DFT results

## (101)-oriented Br4 Cl2 Rb2 Te1 surface (space group I4/m, No. 87), 12.2 Å slab
r²SCAN results
electron affinity: 3.78 eV

## Sb4 Se1 Te5 (space group Cm, No. 8), S on the Te site (site 3 of 5), on 1 of 15 sublattice sites
r2SCAN+D3(BJ) results
remark: doubtful: it includes the strain energy of another functional's geometry
substitution energy: -0.18 eV

## (001)-oriented Ag4 Cu1 surface (space group P4/nmm, No. 129), 19.1 Å slab
PBEsol results
calculated band gap: 0.00 eV

## BiI2Br (space group P1)
LDA results
bulk modulus: 16 GPa